First-principles data

1. Ag2 S3 Si1 in Cmc21, holes: r2SCAN + spin-orbit coupling maximum S²σ/τ at 300 K 7.4 ×10¹⁰ W/(m K² s), maximum S²σ/τ at 600 K 18 ×10¹⁰ W/(m K² s), maximum S²σ/τ at 900 K 29 ×10¹⁰ W/(m K² s)
2. zincblende GeSi, holes: r2SCAN + spin-orbit coupling (remark: The undoped crystal's own electrons and holes change the coefficient by 10 μV/K or more up to 10¹⁹ per cm³ at 900 K, and the second set's often at heavier doping and lower temperature too. Those values hang on the gap, and on giving electrons and holes the same relaxation time. r2SCAN usually makes a gap too narrow. HSE06 gives these bands a gap of 1.04 eV) highest power factor normalised by the relaxation time at 300 K with a Seebeck coefficient of magnitude no less than 100 microvolts per K 9.4 ×10¹⁰ W/(m K² s)